Computed values

wurtzite ZnO, molybdenum dopant on a zinc site (MoZn), total magnetic moment 0 μB for q = +4 and 1 μB for q = +3
functional: DD-r2SCAN
remark: an unsure charge correction
(+4/+3) thermodynamic transition level above the valence band edge: 0.70 eV
(+4/+3) thermodynamic transition level below the conduction band edge: 2.65 eV

a-In-Zn-O (cation ratio In:Zn = 1:2), O atom (bonded to 4 Zn at 1.92 to 2.02 Å), pristine structure from quench run 6
functional: DFT (r2SCAN)
remark: such values missed their lab check; a learned potential made the glass
¹⁷O quadrupole coupling C_Q (eQV_zz/h): -3.83 MHz
asymmetry parameter η of the electric field gradient tensor: 0.51

gaseous NbF5(OH2), name: aquapentafluoroniobium
functional: binary-encounter-Bethe (BEB) theory on G0W0 levels//ωB97X-D3(BJ)
remark: not checked against measurements
total ionisation cross section σ$_{ion}$ for 15 eV electrons: 0.0480 Å²
total ionisation cross section σ$_{ion}$ for 20 eV electrons: 1.83 Å²
total ionisation cross section σ$_{ion}$ for 30 eV electrons: 5.52 Å²
total ionisation cross section σ$_{ion}$ for 50 eV electrons: 9.50 Å²
total ionisation cross section σ$_{ion}$ for 70 eV electrons: 11.3 Å²
total ionisation cross section σ$_{ion}$ for 100 eV electrons: 12.1 Å²

amorphous indium gallium zinc oxide with an atomic ratio of In:Ga:Zn = 2:1:3, O atom (bonded to 3 In and 1 Zn; 3.37 Å from the defect) at interstitial H (charge -1; as H on metal; nearest metals Zn at 1.7 Å, Ga at 1.8 Å, In at 2.6 Å, Ga at 3.0 Å and Zn at 3.0 Å)
functional: DFT (r2SCAN)
remark: not checked against measurements; a learned potential made the glass; usually not the lowest form at this charge; without the cell's charged background, about 0.2 eV higher per unit of positive charge; with the core hole its sign may differ
ΔE$_B$(O 1s, initial state) with respect to the pristine-film O average: -0.29 eV
initial-state oxygen 1s core-electron binding energy minus that of the same atom without the defect: 0.02 eV

interstitial O in amorphous In-Ga oxide (In:Ga = 2:1), at a site where it rests at charge 0 as a peroxide ion, with O bonded to In at 2.18 Å, In at 2.23 Å, In at 2.26 Å, and O bonded to In at 2.17 Å, In at 2.43 Å, In at 2.56 Å
functional: HISS
remark: a learned potential made the glass; not checked against measurements, and a related check on crystals missed; a single hole may be bound too weakly; one site in one model; a lower form of another sort isn't counted
(-1/-2) thermodynamic transition level below the conduction band edge: 2.23 eV
(-1/-2) thermodynamic transition level above the valence band edge: 1.28 eV

SiH$_3$CH$_3$* → SiH$_2$CH$_3$* + H* on NbSi$_2$(10-12), Si-terminated, 7.8 CH$_3$O nm⁻² precoverage, supercell area of 1.53 nm²
functional: harmonic transition-state theory on RPBE//rev-vdW-DF2
remark: the surface itself rearranges; an adsorbed state may be short-lived; the layer rearranges into a higher form than its reference, and a lower one may exist; the barrier may be far too high, as the top wasn't joined to the reactant; no saddle, as the path falls straight to the products
log₁₀(k_−1/s⁻¹), reverse step, per site with θ = 1 for each reacting adsorbate, T = 300 °C: 7.5

gas-phase insertion MoCp2Cl2 + SiCl2 → Mo(SiCl3)Cp2Cl
functional: r2SCAN-D4//ωB97X-D3(BJ)
remark: the same calculation in ωB97M-V missed its lab check on activation energies; spin-contaminated
enthalpy of activation at 298 K (singlet pathway, from separated reactants): -17.3 kJ/mol

wurtzite AlN with Fe on 25% of the cation sites, stress-free, one quasi-random Al36Fe12N48 cell
functional: hybrid DFT (HSE06)
remark: the same calculation in r2SCAN+rVV10 missed its lab check; an electronic state is unsure
high-frequency dielectric constant perpendicular to the c axis: 4.90
ε$_∞$ parallel to c: 5.16

amorphous Ta2O5 with 4.7 OH per nm², Br atom (bonded to Ta of the surface; accepting an H bond from O) of reacted HBr (split into Br (on Ta) and H (on O)), coverage 0.79 per nm²
functional: r2SCAN on r2SCAN+rVV10 geometries
remark: one small patch, and a learned potential made the glass; the surface is metastable, as it has a lower form; other products may be lower
ground-state QTAIM charge of Br: -0.66 e
Q$_{Bader}$ of Br (final state, incl. core-hole charge): 0.07 e
adsorbate Bader electron gain in the core-hole state (overstates charge transfer): 0.27

InN (space group P6_3mc) doped with 8.9×10²⁰ cm⁻³ of Se replacing 2.78% of the N atoms, periodic neutral impurities, r2SCAN lattice of the undoped host, spin-orbit coupling neglected
functional: LAK on r2SCAN geometries
remark: not checked against measurements
impurity scattering potential for electrons (rms matrix element times cell volume) at q = 0.55 Å⁻¹ and 1.44 eV from the conduction band edge: 35 eV Å³

one Se atom on free-standing graphene with a divacancy whose 4 rim atoms each carry one H
functional: RPBE-D3(0) on r2SCAN+rVV10 geometries
remark: r2SCAN+rVV10 missed the one such barrier measured; the atom probably desorbs more easily than it passes; partly strain, at r2SCAN+rVV10's lattice constant
through-sheet diffusion barrier measured from the landing position: 2.16 eV

O(2×2)/Ru(0001) surface with hcp-site O at 1/4 ML coverage, Cl atom (in Cl3Si; bonded to Si; Cl-Si 2.02 Å) of the adsorbed product of the step Si2Cl6 → SiCl3* + SiCl3* (SiCl3 = trichlorosilyl), coverage 0.99 × 10¹⁴ cm⁻²
functional: RPBE ΔSCF on r2SCAN+rVV10 geometries
remark: its lab check passed, but had no case like this; the product may have lower forms
E$_B$(Cl 2p3/2) (E$_F$ = 0, calibrated to one experimental line): 200.15 eV